1. ordered RbI0.75Br0.25 [Pm-3m, cubic]: a learned potential, Reuss's bound at 300 K, on a structure that the potential relaxed and DFT didn't Reuss-averaged bulk modulus BR at 300 K (ML potential) 11.8 GPa
2. RaBaPbTeO6 [P21/m, monoclinic]: HSE06 total magnetic moment per atom 0.00 μB per atom